We ran optPBE-vdW on SnHgCu2Te3Se (Cm, no. 8) and found that its excess enthalpy over a mechanical mixture of I-42m Cu2HgSnTe4 and I-42m Cu2HgSnSe4 is 5.606 meV per atom.